## Sr2PtO4 [Cmmm]
SevenNet-l3i5 (machine-learned potential) results
volume: 17.3 Å3/atom

## In4GaN2Sb3 [R3m]
r²SCAN results
volume: 25.3 Å3/atom

## SrPtO3 [P6322]
rMS-RPBEl results
volume: 16.0 Å3/atom

## GeSi3 [I-42d], +3% uniaxial deformation along [100]
LC-ωPBE results
volume: 20.3 Å3/atom

## MnPdNi2 [P4/mmm]
r²SCAN results
volume: 12.5 Å3/atom

## BaCu2B2 [I4/mmm]
vdW-DF-cx results
volume: 15.8 Å3/atom

## AlNbO4 [F-43m]
B1WC results
volume: 23.3 Å3/atom

## TaVN2 [P321]
PET-OMAD-S (machine-learned potential) results
volume: 10.3 Å3/atom